the Ba-Mg-In compound Ba3Mg2In9 in Immm was studied in r²SCAN, where its DOS at the Fermi level equals 0.43 per eV per atom.
Within r2SCAN+rVV10, Li2UI6 in P-31m is found to have an E_hull of 0.0 meV per atom, an E_coh per atom of 3.22 eV/atom, a density of 5.18 g/cm³ and a SOC-corrected formation energy of -1.212 eV/atom.
the Hf-Rh-Au compound HfRhAu2 in Cmcm was studied in r²SCAN, where its Re(ε) at 633 nm equals 12 and its absorptive part ε2 of the complex permittivity for 633 nm light equals 24.
Within r2SCAN+U+rVV10, MnSb2H4F16 in P-1 is found to have a Mn 3d orbital occupancy per atom of 5.1, a DOS-weighted average of E − E_VBM over occupied Mn 3d states of -1.45 eV, a Sb 5s orbital occupancy per atom of 0.6, a DOS-weighted average of E − E_VBM over occupied Sb 5s states of -9.16 eV, a Sb 5p orbital occupancy per atom of 0.8 and a DOS-weighted average of E − E_VBM over occupied Sb 5p states of -5.81 eV.
the calcium silver bismuth telluride CaAgBiTe3 in P2_1/m was studied in r2SCAN+rVV10, where its E_hull equals 64 meV per atom, its E_coh per atom equals 3.28 eV/atom, its density equals 6.67 g/cm³ and its SOC-corrected formation energy equals -0.666 eV/atom.
the gallium tin sulfide Ga4SnS7 in Pmn2_1 was studied in r²SCAN, where its m*_DOS (electrons) equals 2.6 m_e, its effective density of states for electrons at T = 300 K equals 1e+20 cm⁻³, its energy separation to the next conduction band equals 0.00 eV, its hole effective mass equals 3.5 m_e, its m*_DOS,h equals 5.9 m_e and its hole effective density of states (Nv) at 300 K equals 3.6e+20 cm⁻³.
SrTaON2 in C2/m was studied in r²SCAN, where its Vzz(Sr) equals 7.74 ×10²¹ V/m², its EFG asymmetry parameter η at the Sr site equals 0.11, its Sr quadrupolar coupling magnitude equals 57.1 MHz, its highest zero-field quadrupole resonance frequency of the Sr nuclei equals 9.51 MHz, its Vzz(Ta) equals -16.6 ×10²¹ V/m² and its EFG asymmetry parameter η at the Ta site equals 0.57.
Within r2SCAN+rVV10, the potassium yttrium neptunium sulfide K2Y2NpS6 in C2/m is found to have an electron band mass of 4.40 m_e.
Within HSE06, Ce2NiSiI2 in P3m1 is found to have a theoretical direct gap Eg^dir of 0.86 eV.
Within r²SCAN, the La-Cu-Au compound LaCu4Au in F-43m is found to have an Au 5d orbital occupancy per atom of 9.6 and a band center ε_5d − EF of occupied Au states of -4.68 eV.
Within r²SCAN, the sodium calcium aluminum fluoride NaCaAlF6 in P321 is found to have a Vzz(Na) of 0.43 ×10²¹ V/m², an EFG asymmetry parameter η at the Na site of 0.98, a Na quadrupolar coupling magnitude of 1.09 MHz, a highest zero-field quadrupole resonance frequency of the Na nuclei of 0.626 MHz, a Vzz(Ca) of -1.00 ×10²¹ V/m² and an EFG asymmetry parameter η at the Ca site of 0.14.
Sc3Au4Ge2Si2 in Immm was studied in r²SCAN, where its Re(ε) at 633 nm equals 9.8 and its absorptive part ε2 of the complex permittivity for 633 nm light equals 23.
Within r²SCAN, the chromium iron aluminum boride CrFeAlB2 in Amm2 is found to have an interband imaginary permittivity ε″ at 0.5 eV of 37, an interband imaginary permittivity ε″ at 0.75 eV of 27, an interband imaginary permittivity ε″ at 1 eV of 19, an interband imaginary permittivity ε″ at 1.25 eV of 20, an interband imaginary permittivity ε″ at 1.5 eV of 24 and an interband imaginary permittivity ε″ at 2 eV of 19.
SrCaFeNbO6 in F-43m was studied in r2SCAN+U, where its net magnetization equals 0.00 Bohr magnetons per atom.
K2ClF6 in C2/m was studied in r²SCAN, where its nearest-neighbour bond length d(Cl–F) equals 1.79 angstrom and its nearest-neighbour bond length d(K–F) equals 2.67 angstrom.
the zirconium gallium antimonide Zr2GaSb3 in P-4m2 was studied in r²SCAN, where its mean ε2 over 800–2500 nm (interband only, no Drude term) equals 19.
Ge2VO6 in P2_1/c was studied in r2SCAN+U, where its depth of the opposite-spin VBM below the overall VBM equals 1.50 eV and its energy separation between the spin-up and spin-down conduction band minima equals 0.71 eV.
Within r²SCAN, the Ba-Pt-In compound BaPtIn4 in Pmma is found to have an electronic density of states N(EF) with SO coupling of 0.28 per eV per atom.
MnFe2 in Immm was studied in r²SCAN, where its Vzz(Mn) equals -0.99 ×10²¹ V/m², its EFG asymmetry parameter η at the Mn site equals 0.80, its Mn quadrupolar coupling magnitude equals 7.91 MHz, its highest zero-field quadrupole resonance frequency of the Mn nuclei equals 2.16 MHz, its Vzz(Fe) equals 2.47 ×10²¹ V/m² and its EFG asymmetry parameter η at the Fe site equals 0.60.
Within r²SCAN, Sc3CP in Cmcm is found to have a ΔHf of -1.05 eV/atom.
SrMg3Ga2 in Immm was studied in r²SCAN, where its DOS at the Fermi level equals 0.31 per eV per atom.
Within r²SCAN, the W-Fe-Rh compound WFeRh2 in I4/mmm is found to have a nearest-neighbour bond length d(Fe–Rh) of 2.68 angstrom and a nearest-neighbour bond length d(W–Rh) of 2.68 angstrom.
Within r2SCAN+rVV10, C28H22CuN8O6 in P-1 is found to have a hole eff. mass (23° from [11−1]) of 16 m_e.
Li2AgSbSe4 in I-4 was studied in r2SCAN+rVV10, where its DOS-weighted average of E − E_VBM over occupied Se 4p states equals -2.10 eV.
KEuO2 in P63/mmc was studied in r²SCAN, where its m*_DOS (electrons) equals 8.4 m_e, its effective density of states for electrons at T = 300 K equals 6.1e+20 cm⁻³, its energy difference from the first conduction band to the next with the same spin equals 0.00 eV, its opposite-spin CB edge relative to the overall CB minimum equals 3.18 eV, its hole effective mass equals 2.3 m_e and its m*_DOS,h equals 4.1 m_e.
Within r²SCAN, Nb6CrRu in I4/mmm is found to have an interband imaginary permittivity ε″ at 0.5 eV of 80, an interband imaginary permittivity ε″ at 0.75 eV of 55, an interband imaginary permittivity ε″ at 1 eV of 53, an interband imaginary permittivity ε″ at 1.25 eV of 41, an interband imaginary permittivity ε″ at 1.5 eV of 33 and an interband imaginary permittivity ε″ at 2 eV of 29.
Within r2SCAN+rVV10, Cs2MnP2Se6 in P2_1/c is found to have an electron band mass of 2.20 m_e.
Y2Mo2Si2C in C2/m was studied in r²SCAN, where its mean ε2 over 800–2500 nm (interband only, no Drude term) equals 29.
C14H18N4O4 in P21/c was studied in r2SCAN+rVV10, where its b-axis hole effective mass equals 4.3 m_e and its effective mass of holes at 2° to the a-axis equals 12 m_e.
CrV(PO4)2F2 in P-1 was studied in r2SCAN+U, where its magnetization equals 0.21 T.
the holmium manganese phosphide Ho2Mn12P7 in P-6 was studied in r²SCAN, where its DOS at the Fermi level equals 0.54 per eV per atom.
Within HSE06, K2Na2Sm4Ta2O13 in C2/c (remark: 4f levels left out) is found to have a theoretical electronic band gap of 5.57 eV.